{"formula": "Al2PAs", "sg": "P3m1", "case": "(11-20) surface, 9.8 Å film", "xc": "DFT-PBE", "remark": "doubtful: it includes the strain energy of another functional's geometry", "surface energy σ [J/m^2]": 0.72}
{"formula": "InGaAlAs₃(11-20) surface", "sg": "P3m1", "case": "8.2 Å thick layer", "xc": "HSE06@PBE", "computed lowest direct band-gap energy E_dir [eV]": 1.900}
{"formula": "TaNbCN(11-20) surface", "sg": "R3m", "case": "7.9 Å thick layer", "xc": "DFT-PBE", "mean nearest-neighbor separation [Å]": 2.097, "film thickness measured between the outermost atomic centers [Å]": 6.389, "minimum interatomic distance [Å]": 2.043}
{"formula": "1T-PtSe₂", "case": "2D slab, 4 ML", "xc": "PBE+D3(BJ)", "work function [eV]": 4.75}
{"formula": "PbSb2O6-type SrSb2O6", "sg": "P-31m", "case": "neutral O vacancy, 27-atom cell, from the pure elements", "xc": "DFT-PBEsol", "remark": "doubtful: it includes the strain energy of another functional's geometry", "defect formation enthalpy ΔH_f [eV]": 3.80}
{"formula": "clausthalite (PbSe)", "case": "(110) facet, 13.1 Å thick layer", "xc": "DFT-r2SCAN", "electron affinity χ [eV]": 3.76, "experiment": "PbSe (Fm-3m): electron affinity = 4.2 eV"}
{"formula": "CaNi2As2", "sg": "I4/mmm", "case": "P substituting for As, 1 in 10", "xc": "DFT-PBE", "unit-cell parameter a [Å]": 4.091, "unit-cell parameter c [Å]": 9.917, "mean dopant–neighbour distance over the 5 closest atoms [Å]": 2.279, "volume change per atom [%]": -1.348}
{"formula": "Ba₂ZrTiO₆", "sg": "P4mm", "case": "Cl_O (next to 2 Zr), 1 of 24 replaced", "xc": "RPBE", "remark": "doubtful: it includes the strain energy of another functional's geometry", "substitution energy E_sub [eV]": 4.23}
{"formula": "In2SeS", "sg": "Pmn21", "case": "neutral Se-on-In antisite (next to 1 In and 3 S), 32-atom cell, from the pure elements", "xc": "WC", "remark": "doubtful: it includes the strain energy of another functional's geometry", "defect formation enthalpy ΔH_f [eV]": 2.30}
{"formula": "InGaP2", "sg": "Pmn21", "case": "(100) surface, 6.0 Å film", "xc": "HSE06@PBE", "ionization potential (IP) [eV]": 5.94}
{"formula": "ordered AlP₀.₇₅As₀.₂₅", "sg": "Cm", "case": "V_As (q = 0), cell size N_atoms = 32", "xc": "DFT-PBEsol", "total magnetization of the cell [μB]": 1, "highest spin magnetic moment among all atomic sites [μB]": 0.052}
{"formula": "Zr2CSn MAX phase", "sg": "P63/mmc", "case": "B substituting for C, 1 in 8", "xc": "DFT-r2SCAN", "remark": "doubtful: it includes the strain energy of another functional's geometry", "substitution energy E_sub [eV]": 0.78}
{"formula": "CoRuSi₄", "sg": "P4/mmm", "xc": "DFT-PBE", "remark": "doubtful: it includes the strain energy of another functional's geometry", "mixing energy relative to CoSi₂ and RuSi₂ in the Fm-3m structure [meV per atom]": -10.37}
{"formula": "C15 NbCr2", "sg": "Fd-3m", "xc": "DFT-PBE", "remark": "doubtful: the average over energy may be far from the value at the Fermi level itself, and can even change the other way", "near-Fermi-level density of states (DOS, window half-width ≈ 0.4 eV) [states/eV per atom]": 1.060}
{"formula": "B4 MgO(11-20) surface", "case": "6.6 Å thick layer", "xc": "DFT-r2SCAN", "surface energy σ [J/m^2]": 1.55, "experiment": "MgO (Fm-3m): mean surface energy = 1 J/m² (298 K)"}
{"formula": "alpha-quartz SiO₂", "xc": "DFT-PBEsol", "unit-cell parameter a [Å]": 4.958, "unit-cell parameter c [Å]": 5.453, "density [g cm⁻³]": 2.578, "mean nearest-neighbor separation [Å]": 1.621, "minimum interatomic distance [Å]": 1.621, "experiment": "a = 4.91, c = 5.4 Å (α-quartz), density = 2.65 g/cm³ (β-quartz (low-temperature form, trigonal), 293 K)"}
{"formula": "ordered AlTe₀.₅Se₀.₅", "case": "2D slab", "xc": "LAK", "remark": "doubtful: it includes the strain energy of another functional's geometry", "formation energy from the elements [eV per atom]": -0.56}
{"formula": "CoPt", "case": "(001) surface slab, t_film ≈ 9 Å, surface ∥ parent {10-10}_hex, Si replacing the outermost Pt", "xc": "PW91", "near-Fermi-level density of states (DOS, window half-width ≈ 0.2 eV) [states/eV per atom]": 1.091, "spin polarization ratio near the Fermi energy [%]": -39.33, "highest spin magnetic moment among all atomic sites [μB]": 1.192}
{"formula": "Zn2Ge2AsP3", "sg": "C2", "xc": "DFT-r2SCAN", "remark": "doubtful", "m_e* [m_e]": 0.23}
{"formula": "GeSiO4", "sg": "C2221", "case": "N substituting for O (site 2 of 2), 1 in 16", "xc": "DFT-PBE", "unit-cell parameter a [Å]": 7.239, "b [Å]": 7.207, "unit-cell parameter c [Å]": 7.083, "mean dopant–neighbour distance over the 2 closest atoms [Å]": 1.780, "volume change per atom [%]": 0.600}
{"formula": "HfAlN", "sg": "Pmn21", "xc": "DFT-PBEsol", "near-Fermi-level density of states (DOS, window half-width ≈ 0.4 eV) [states/eV per atom]": 0.261}
{"formula": "TiNb₂MoSi₈", "sg": "C222", "case": "V_Si (q = 0) (next to 1 Mo, 2 Nb, 9 Si and 2 Ti), cell size N_atoms = 24", "xc": "DFT-PBEsol", "near-Fermi-level density of states (DOS, window half-width ≈ 0.4 eV) [states/eV per atom]": 0.380}
{"formula": "B19 TiPd(001) surface", "sg": "Pmma", "case": "9.8 Å thick layer", "xc": "DFT-PBE", "mean nearest-neighbor separation [Å]": 2.712, "film thickness measured between the outermost atomic centers [Å]": 7.593, "minimum interatomic distance [Å]": 2.702}
{"formula": "Sr4ZrTiMn2O12", "sg": "I4/mmm", "xc": "DFT (LDA)", "remark": "not the ground state; doubtful", "near-Fermi-level density of states (DOS, window half-width ≈ 0.4 eV) [states/eV per atom]": 0.145, "spin polarization ratio near the Fermi energy [%]": 81.89}